{"formula": "Au2CuSn3", "sg": "Cm", "case": "-2% biaxial strain in the (010) plane", "xc": "r²SCAN", "calculated band gap E_g [eV]": 0.0}
{"formula": "MnFeNiO4", "sg": "Imma", "xc": "GGA-PBE", "total magnetic moment per atom [μ_B/atom]": 0.1}
{"formula": "Hf3Ge3N8", "sg": "R3", "xc": "BLYP", "electron band mass [mₑ]": 0.34}
{"formula": "Mg3Se2Te", "sg": "P3m1", "case": "biaxially strained by +0.75% in the (0001) plane", "xc": "GGA-PBEsol", "calculated minimum direct band gap [eV]": 1.638}